Computed values

We ran GFN1-xTB (tight binding) on Ge5Si3 (P3m1) (-2.4% uniaxial strain along [0001]) and found that its energy relative to the unstrained cell is 5.224 meV/atom and its uniaxial stress, positive in tension is -2.976 GPa.

When magnesium cadmium zinc oxide (MgCd3Zn4O8) (No. 6) (ε_[001] = +1.5%, uniaxial) is calculated with PBEsol, the energy relative to the unstrained cell is 1.055 meV/atom and the uniaxial stress, positive in tension is 1.802 GPa.

We ran PBE on barium silver tin selenide (BaAg2SnSe4) (No. 23) (ε_[001] = +3%, uniaxial) and found that its energy relative to the unstrained cell is 1.758 meV/atom and its uniaxial stress, positive in tension is 0.641 GPa.

When 3C-SiC (F-43m) (+2% biaxial strain in the (111) plane) is calculated with PBEsol, the energy relative to the unstrained cell is 14.27 meV/atom and the mean in-plane stress, positive in tension is 10.91 GPa.

When VSnS4 (P3m1) (-0.5% biaxial strain in the (0001) plane) is calculated with PET-OMat-S+D3(BJ) (machine-learned potential), the energy relative to the unstrained cell is 0.447 meV/atom and the mean in-plane stress, positive in tension is -0.718 GPa.

When magnesium cadmium oxide (Mg2CdO3) (No. 12) (biaxially strained by -1.5% in the (100) plane) is calculated with PET-OMAD-S (machine-learned potential), the energy relative to the unstrained cell is 4.208 meV/atom and the mean in-plane stress, positive in tension is -4.360 GPa.

We ran PET-OMAD-S (machine-learned potential) on gallium aluminum antimonide (GaAl4Sb5) (No. 160) (biaxially strained by +1.5% in the (0001) plane, cell otherwise fixed) and found that its energy relative to the unstrained cell is 4.921 meV/atom and its mean in-plane stress, positive in tension is 1.787 GPa.

When InGa5As6 (Pmm2) (+4.5% shear strain between [001] and [100]) is calculated with GFN1-xTB (tight binding), the energy relative to the unstrained cell is 5.115 meV/atom and the shear stress is 1.548 GPa.

When aluminum gallium oxide (AlGa3O6) (No. 8) (uniaxial ε_[001] = +2%, ε_⊥ = 0) is calculated with PET-MAD-S 1.6 (machine-learned potential), the energy relative to the unstrained cell is 4.467 meV/atom and the uniaxial stress, positive in tension is 6.970 GPa.

When tantalum niobium carbide (TaNb4C5) (No. 166) (biaxially strained by +4.5% in the (0001) plane) is calculated with PBE, the energy relative to the unstrained cell is 75.22 meV/atom and the mean in-plane stress, positive in tension is 22.44 GPa.

We ran PBE on In2SbAs (No. 115) (biaxially strained by +3% in the (001) plane, cell otherwise fixed) and found that its energy relative to the unstrained cell is 15.66 meV/atom and its mean in-plane stress, positive in tension is 2.389 GPa.

When sodium cadmium tin selenide (Na2CdSnSe4) (No. 12) (biaxially strained by -1.5% in the (010) plane) is calculated with PET-OMAD-S (machine-learned potential), the energy relative to the unstrained cell is 2.523 meV/atom and the mean in-plane stress, positive in tension is -1.143 GPa.

When WSeTe (No. 187) (biaxially strained by +1.5% in the (0001) plane, cell otherwise fixed) is calculated with PBE+D3(BJ), the energy relative to the unstrained cell is 5.945 meV/atom and the mean in-plane stress, positive in tension is 2.824 GPa.

When rutile GeO2 (No. 136) (biaxially strained by -1% in the (001) plane) is calculated with PET-MAD-S 1.6 (machine-learned potential), the energy relative to the unstrained cell is 2.309 meV/atom and the mean in-plane stress, positive in tension is -4.062 GPa.

We ran CHGNet 0.3.0 (machine-learned potential) on RbHgF3 (Pm-3m) (+1% biaxial strain in the (001) plane) and found that its energy relative to the unstrained cell is 0.633 meV/atom and its mean in-plane stress, positive in tension is 0.615 GPa.

When molybdenum tungsten sulfide (Mo3WS8) (No. 44) (biaxially strained by -2% in the (010) plane) is calculated with optB88-vdW, the energy relative to the unstrained cell is 13.05 meV/atom and the mean in-plane stress, positive in tension is -5.845 GPa.

When magnesium chromium oxide (MgCr2O4) (No. 141) (biaxially strained by +2% in the (001) plane) is calculated with rigid-ion Morse (force field) (remark: doubtful), the energy relative to the unstrained cell is 5.464 meV/atom and the mean in-plane stress, positive in tension is 4.053 GPa.

When Sn4S5SeTe2 (No. 8) (biaxially strained by +4.5% in the (010) plane, cell otherwise fixed) is calculated with PBE, the energy relative to the unstrained cell is 16.33 meV/atom and the mean in-plane stress, positive in tension is 1.669 GPa.

We ran SevenNet-0 (machine-learned potential) on Y3Ir2Ga2Sb2 (C2/m) (+1.5% uniaxial strain along [001]) and found that its energy relative to the unstrained cell is 0.911 meV/atom and its uniaxial stress, positive in tension is 0.906 GPa.

We ran PBEsol on an isolated sheet of tungsten sulfide (WS2) (in-plane ε_xx = ε_yy = -1%) and found that its energy relative to the unstrained cell is 3.659 meV/atom and its mean in-plane stress, positive in tension is -1.937 N/m.

We ran SevenNet-l3i5 (machine-learned potential) on gahnite (ZnAl2O4) (ε_[111] = +1.5%, uniaxial) and found that its energy relative to the unstrained cell is 2.192 meV/atom and its uniaxial stress, positive in tension is 4.808 GPa.

We ran PET-MAD-S 1.6 (machine-learned potential) on indium gallium nitride (In2GaN3) (No. 8) (biaxially strained by -0.5% in the (010) plane) and found that its energy relative to the unstrained cell is 0.558 meV/atom and its mean in-plane stress, positive in tension is -1.319 GPa.

When MgInAlO4 (R3m) (+1.6% biaxial strain in the (0001) plane, other dimensions held) is calculated with MACE-MPA-0 (machine-learned potential), the energy relative to the unstrained cell is 6.219 meV/atom and the mean in-plane stress, positive in tension is 5.176 GPa.

We ran PBEsol on Cd5Zn5S2Te8 (No. 8) (biaxially strained by -1% in the (100) plane) and found that its energy relative to the unstrained cell is 1.582 meV/atom and its mean in-plane stress, positive in tension is -0.883 GPa.